First-principles data

| Crystal | System | Method | Remark | Result |
|---|---|---|---|---|
| non-crystalline Ga-Zn oxide of metal composition Ga:Zn = 5:1 | O atom (bonded to 3 Ga; 3.93 Å from the defect) at an O vacancy (charge 0; the missing O was bonded to 3 Ga; nearest metals Ga at 1.5 Å, Ga at 1.6 Å, Ga at 2.1 Å, Ga at 3.6 Å and Ga at 3.7 Å) | LAK on r²SCAN geometries | such values missed their lab check; a learned potential made the glass; the sign means little, as η is near 1 | electric quadrupole coupling constant C_Q of the O-17 nucleus -4.14 MHz |
| low-density amorphous InGaZnO4 (5.24 g/cm³) | O atom (bonded to 1 In and 2 Zn; 3.72 Å from the defect) at interstitial H (charge +1; as a hydroxyl; nearest metals Zn at 2.5 Å, Zn at 2.6 Å, Ga at 3.3 Å, Zn at 3.4 Å and In at 3.4 Å) | LAK on r²SCAN geometries | such values missed their lab check; a learned potential made the glass; includes a lasting rearrangement of the glass | electric quadrupole coupling constant C_Q of the O-17 nucleus 4.52 MHz |
| amorphous In-Ga-Zn-O (In:Ga:Zn = 4:1:1) | O atom (bonded to 2 In and 1 Ga; 2.51 Å from the defect) at an O vacancy (charge +2; the missing O was bonded to 2 In and 1 Zn; nearest metals Zn at 1.9 Å, In at 1.9 Å, In at 2.3 Å, In at 3.1 Å and In at 3.2 Å) | LAK on r²SCAN geometries | such values missed their lab check; a learned potential made the glass | electric quadrupole coupling constant C_Q of the O-17 nucleus 4.82 MHz |
| amorphous In-Ga-Zn-O (In:Ga:Zn = 2:3:1) | O atom (bonded to 1 Ga and 3 Zn; 3.01 Å from the defect) at interstitial H (charge -1; as H on metal; nearest metals In at 1.7 Å, Zn at 2.7 Å, Zn at 2.9 Å, Ga at 3.3 Å and Ga at 3.8 Å) | LAK on r²SCAN geometries | such values missed their lab check; a learned potential made the glass; usually not the lowest form at this charge; includes a lasting rearrangement of the glass | electric quadrupole coupling constant C_Q of the O-17 nucleus 2.91 MHz |
| non-crystalline In-Zn oxide of metal composition In:Zn = 1:2 | O atom (bonded to 3 In and 1 Zn; 3.71 Å from the defect) at interstitial H (charge +1; as a hydroxyl; nearest metals Zn at 2.4 Å, Zn at 2.4 Å, Zn at 2.5 Å, Zn at 2.6 Å and In at 2.8 Å) | r2SCAN | such values missed their lab check; a learned potential made the glass | electric quadrupole coupling constant C_Q of the O-17 nucleus -2.13 MHz; EFG tensor asymmetry 0.87 |
| non-crystalline In-Ga oxide of metal composition In:Ga = 1:5 | O atom (bonded to 1 In and 2 Ga; 3.12 Å from the defect) at interstitial H (charge -1; as H on metal; nearest metals Ga at 1.5 Å, Ga at 2.3 Å, Ga at 2.9 Å, Ga at 3.3 Å and In at 3.4 Å) | LAK on r²SCAN geometries | such values missed their lab check; a learned potential made the glass; usually not the lowest form at this charge | electric quadrupole coupling constant C_Q of the O-17 nucleus 4.35 MHz |
| amorphous In-Zn oxide (In:Zn = 1:5) | O atom (bonded to 1 In and 2 Zn; 3.71 Å from the defect) at an O vacancy holding one H (charge +1; as H on metal; the missing O was bonded to 4 Zn; nearest metals Zn at 1.9 Å, Zn at 1.9 Å, Zn at 2.1 Å, Zn at 2.6 Å and Zn at 3.2 Å) | HSE06 on r²SCAN geometries | such values missed their lab check; a learned potential made the glass | electric quadrupole coupling constant C_Q of the O-17 nucleus -3.94 MHz |
| amorphous In-Ga-Zn-O (In:Ga:Zn = 1:3:2) | O atom (bonded to 1 Ga and 3 Zn; 2.96 Å from the defect) at an O vacancy (charge 0; the missing O was bonded to 1 Ga and 3 Zn; nearest metals Zn at 1.2 Å, Ga at 1.4 Å, Zn at 3.0 Å, Zn at 3.2 Å and Ga at 3.2 Å) | r2SCAN | such values missed their lab check; a learned potential made the glass; includes a lasting rearrangement of the glass | electric quadrupole coupling constant C_Q of the O-17 nucleus 2.57 MHz; EFG tensor asymmetry 0.29 |
| non-crystalline In-Zn oxide of metal composition In:Zn = 1:1 | O atom (bonded to 1 In and 3 Zn; 3.00 Å from the defect) at an O vacancy holding two H (charge +2; as one H on metal and a hydroxyl; the missing O was bonded to 3 In; nearest metals In at 1.9 Å, In at 2.3 Å, In at 2.7 Å, Zn at 3.3 Å and Zn at 3.4 Å) | HSE06 on r²SCAN geometries | such values missed their lab check; a learned potential made the glass; includes a lasting rearrangement of the glass | electric quadrupole coupling constant C_Q of the O-17 nucleus -2.37 MHz |
| amorphous In-Ga-Zn-O (In:Ga:Zn = 2:1:1) | O atom (bonded to 1 In, 1 Ga and 2 Zn at 1.95 to 2.17 Å), quenched sample no. 8, free of defects | HSE06 on r²SCAN geometries | such values missed their lab check; a learned potential made the glass | electric quadrupole coupling constant C_Q of the O-17 nucleus 3.30 MHz |
| amorphous In-Zn oxide (In:Zn = 2:1) | O atom (bonded to 3 In and 1 Zn; 3.34 Å from the defect) at an O vacancy holding one H (charge -1; as H on metal; the missing O was bonded to 3 In; nearest metals In at 1.8 Å, In at 2.0 Å, In at 3.0 Å, In at 3.5 Å and Zn at 3.5 Å) | LAK on r²SCAN geometries | such values missed their lab check; a learned potential made the glass; it may ionize in a larger cell; metals trap two of the electrons, and in HSE06 such forms are almost never as stable as charge +1; includes a lasting rearrangement of the glass | electric quadrupole coupling constant C_Q of the O-17 nucleus -2.15 MHz |
| amorphous In-Ga-Zn-O (In:Ga:Zn = 3:1:2) | O atom (bonded to 3 In and 1 Zn; 3.83 Å from the defect) at an O vacancy with one H 2.8 Å away (charge -1; as H on metal; the missing O was bonded to 1 In, 1 Ga and 2 Zn; the metals nearest to the vacant site are Ga at 1.5 Å, In at 1.8 Å, Zn at 2.7 Å, Zn at 2.9 Å and Zn at 3.0 Å) | LAK on r²SCAN geometries | such values missed their lab check; a learned potential made the glass; it may ionize in a larger cell; metals trap two of the electrons, and in HSE06 such forms are almost never as stable as charge +1 | electric quadrupole coupling constant C_Q of the O-17 nucleus 3.49 MHz |